First-principles data

1. gaseous Si(CH2tBu)F3⁺, doublet, in loosely held pieces, cation of: trifluoro(neopentyl)silane: ωB97X-D3(BJ) distance between the closest pair of silicon and carbon atoms 1.800 angstrom, distance between the closest pair of silicon and fluorine atoms 1.588 angstrom
2. gaseous SiCpH3⁺, doublet, cation of: (cyclopentadienyl)silane: ωB97X-D3(BJ) shortest central atom–ligand distance d(Si–C) 1.967 angstrom, longest Si–C distance from the central atom to a ligand 3.633 angstrom, distance from central Si to ligand H 1.476 angstrom, smallest Cp(centroid)–Si–H angle 81 °, widest Cp-Si-H bond angle 116 °, smallest H–Si–H valence angle 113 °
3. gaseous SiMe3(OMe): PBE0-D3(BJ) shortest Si–C bond distance between the central atom and a ligand 1.861 angstrom, maximum Si-C distance between the central atom and its ligands 1.871 angstrom, Si-L bond length (L bound through O) 1.656 angstrom, IAO partial charge of the central Si atom 1.39 e, QTAIM atomic charge q(Si) at the central atom 2.96 e
4. gaseous SiCpCl3: PBE0-D3(BJ) shortest Si–C bond distance between the central atom and a ligand 1.872 angstrom, maximum Si-C distance between the central atom and its ligands 3.561 angstrom, shortest Si–Cl bond distance between the central atom and a ligand 2.028 angstrom, maximum Si-Cl distance between the central atom and its ligands 2.041 angstrom, IAO partial charge of the central Si atom 1.16 e, QTAIM atomic charge q(Si) at the central atom 2.89 e